DFT results

At the LDA (VWN) level, Sc2IrZn intermetallic (space group Fm-3m) shows a computed energy band gap of 0.00 eV.
At the LDA level, cesium cyanide (space group R3m) shows a computed energy band gap of 4.16 eV.